{"formula": "Co4As3P9", "sg": "No. 146", "xc": "r2SCAN", "magnetic moment [μB per atom]": 0.0}
{"formula": "LuCo3Ge2", "sg": "No. 191", "xc": "PBE", "magnetic moment [μB per atom]": 0.0}
{"formula": "Al5MoN4", "sg": "P3m1", "xc": "r2SCAN", "magnetic moment [μB per atom]": 0.0}
{"formula": "Ti2VF9", "sg": "No. 10", "xc": "r2SCAN+U", "magnetic moment [μB per atom]": 0.0}